{"formula": "In2Ga2Sn", "sg": "C2/m", "xc": "r2SCAN meta-GGA", "formation energy [eV per atom]": 0.11}
{"formula": "RbNaTl2Br8", "sg": "I-4", "xc": "r²SCAN+rVV10", "ab-plane effective electron mass [m_e]": 0.44, "electron effective mass along the c axis [m_e]": 0.64}
{"formula": "Na3NpV2S6", "sg": "C2/m", "xc": "r2SCAN meta-GGA", "energy above the hull (EAH) [meV per atom]": 0.0, "atomisation energy per atom [eV per atom]": 4.44, "theoretical density [g/cm3]": 4.20, "formation energy with SOC [eV per atom]": -1.544}
{"formula": "WPd2Pt2", "sg": "No. 12", "xc": "r2SCAN meta-GGA", "volume per atom [Å³ per atom]": 15.0}
{"formula": "Ti4SnC2", "sg": "R-3m", "case": "119Sn Mössbauer spectrum", "xc": "r2SCAN meta-GGA", "Sn Mössbauer isomer shift with respect to CaSnO3 or SnO2 [mm/s]": 2.04, "Mössbauer quadrupole splitting of tin [mm/s]": 2.50, "EFG tensor eigenvalue V_zz for Sn [×10²¹ V/m²]": -30.2, "η of the EFG at Sn": 0.00}
{"formula": "Y3Ni2PtIn3", "sg": "No. 189", "xc": "r2SCAN meta-GGA", "formation energy [eV per atom]": -0.70}
{"formula": "SrMgAl4", "sg": "No. 191", "xc": "r2SCAN meta-GGA", "elastic constant C11 [GPa]": 96.6, "elastic constant C12 [GPa]": 37.6, "elastic constant C13 [GPa]": 26.5, "elastic constant C33 [GPa]": 68.7, "elastic constant C44 [GPa]": 21.5}
{"formula": "AgAlSe2", "sg": "No. 166", "xc": "r2SCAN meta-GGA", "closest Ag–Se contact distance [Å]": 2.47, "closest Al–Se contact distance [Å]": 2.55}
{"formula": "Y3ZnGa2", "sg": "No. 164", "xc": "r2SCAN meta-GGA", "C_abs/V of a small sphere in water (400–700 nm) [μm²/μm³]": 12, "C_abs/V of a small sphere in water (700–1350 nm) [μm²/μm³]": 3.2}
{"formula": "La3CrSe6", "sg": "No. 58", "xc": "r²SCAN+rVV10", "N_v at 300 K [cm⁻³]": 5e+18, "valence-band separation E_v1 − E_v2 within the VBM spin channel [eV]": 0.10, "ΔE to VB top of opposite spin [eV]": 0.07}
{"formula": "Ba2ZnPtO6", "sg": "Fm-3m", "xc": "r2SCAN meta-GGA", "avg. Bader charge (Ba) [e]": 1.60, "avg. Bader charge (Zn) [e]": 1.45, "avg. Bader charge (Pt) [e]": 1.90, "avg. Bader charge (O) [e]": -1.09}
{"formula": "Sc3Ni8Bi", "sg": "No. 156", "xc": "r2SCAN meta-GGA", "formation energy [eV per atom]": -0.34}
{"formula": "SrGa4Sn2", "sg": "C2/c", "xc": "r2SCAN meta-GGA", "occupation n_4s per Ga atom": 1.2, "band center ε_4s − E_F of occupied Ga states [eV]": -6.34, "occupation n_4p per Ga atom": 2.2, "band center ε_4p − E_F of occupied Ga states [eV]": -3.39, "occupation n_5s per Sn atom": 1.4, "band center ε_5s − E_F of occupied Sn states [eV]": -7.10}
{"formula": "Ni5Se8", "sg": "No. 216", "xc": "r2SCAN meta-GGA", "theoretical band gap [eV]": 0.00}
{"formula": "Bi2AuPuO8", "sg": "P-1", "xc": "HSE06 hybrid DFT", "theoretical band gap [eV]": 2.02}
{"formula": "MnIn2Cr2S6", "sg": "C2/m", "xc": "r2SCAN meta-GGA", "bulk modulus K [GPa]": 69}
{"formula": "Ra3Zr2S7", "sg": "I4/mmm", "xc": "r²SCAN+rVV10", "avg. Bader charge (Ra) [e]": 1.56, "avg. Bader charge (Zr) [e]": 2.20, "avg. Bader charge (S) [e]": -1.30}
{"formula": "ScTaO4", "sg": "No. 14", "xc": "GW (G0W0 from r²SCAN)", "theoretical minimum vertical gap between the valence and conduction bands [eV]": 4.56, "QP weight at the VBM": 0.76, "Z factor at the conduction band edge": 0.81, "theoretical band gap in the presence of spin-orbit coupling [eV]": 4.55, "theoretical E_g^dir (with SOC) [eV]": 4.55}
{"formula": "LaY4P5", "sg": "No. 71", "xc": "r2SCAN meta-GGA", "plasma frequency ω_p [eV]": 1.30, "rms band velocity at the Fermi level [×10⁵ m/s]": 4.92, "ρ_0λ product [×10⁻¹⁶ Ω m²]": 147, "minimum plasma frequency [eV]": 1.28, "plasma frequency along the direction where it is highest [eV]": 1.32, "ρλ product along the best axis [×10⁻¹⁶ Ω m²]": 143}
{"formula": "ErRhGe", "sg": "No. 62", "xc": "r2SCAN meta-GGA", "occupation n_5d per Er atom": 2.1, "band center ε_5d − E_F of occupied Er states [eV]": -2.67, "occupation n_4d per Rh atom": 8.3, "band center ε_4d − E_F of occupied Rh states [eV]": -2.77, "occupation n_4s per Ge atom": 1.3, "band center ε_4s − E_F of occupied Ge states [eV]": -9.29}
{"formula": "SnP2Se3S3", "sg": "R3", "xc": "r²SCAN+rVV10", "m_e* (DOS) [m_e]": 0.37, "N_C (300 K) [cm⁻³]": 5.8e+18, "spacing of the two lowest CBs [eV]": 1.97, "effective mass of a hole (m*_h) [m_e]": 0.85, "m_h* (DOS) [m_e]": 3.6, "N_v at 300 K [cm⁻³]": 1.7e+20}
{"formula": "SnW3(PO4)6", "sg": "No. 1", "xc": "r²SCAN+U", "elastic constant C24 [GPa]": 12.4, "elastic constant C25 [GPa]": -16.3, "elastic constant C26 [GPa]": 4.4, "elastic constant C34 [GPa]": 0.6, "elastic constant C35 [GPa]": -11.9, "elastic constant C36 [GPa]": 5.6}
{"formula": "La5NiFe4O15", "sg": "No. 12", "xc": "r²SCAN+U", "closest Fe–O contact distance [Å]": 1.92, "closest Ni–O contact distance [Å]": 1.97, "closest La–O contact distance [Å]": 2.37}
{"formula": "Na2MnI2Cl2", "sg": "C2/m", "xc": "r²SCAN+U+rVV10", "energy above the hull (EAH) [meV per atom]": 42, "theoretical density [g/cm3]": 3.52, "formation energy with SOC [eV per atom]": -1.507}